Calculated properties

| crystal | space group | case | expt. | functional | remark | result |
|---|---|---|---|---|---|---|
| HfTi2CN2 | P3m1, trigonal | - | - | MACE-MPA-0 (machine-learned potential) | - | c44 185.3 GPa |
| Ti2CaBaO6 | P4mm, tetragonal | - | - | SevenNet-l3i5 (machine-learned potential) | without LO-TO splitting | maximum zone-center phonon frequency (no LO-TO splitting) 823 cm-1 |
| CrAsS4 | - | nanosheet, isotropic in-plane strain of +1.5% | - | r²SCAN | not the ground state | magnetic moment 0.50 μB/atom |
| CuNb | R-3m, rhombohedral | - | - | SevenNet-l3i5 (machine-learned potential) | - | volume 15.8 Å3/atom |
| TiSrO3 | Amm2, orthorhombic | - | TiSrO3 (cubic perovskite, Pm-3m): band gap = 3.2 eV | GW (G0W0@PBE) | - | theoretical band gap 3.42 eV |
| LaO | Fm-3m | - | - | r²SCAN | - | volume 17.0 Å3/atom |
| RbNaMg2F6 | P4/mmm | - | - | PET-MAD-S 1.6 (machine-learned potential) | - | c44 40.01 GPa; isotropic Poisson ratio (VRH) 0.253; polycrystalline longitudinal sound velocity 6.259 km/s; polycrystalline shear wave velocity 3.598 km/s; elastic Debye temperature θD 512.2 K |
| ZrTe2 | Pa-3, cubic | - | - | DFT-LDA | - | bulk elastic modulus 75 GPa |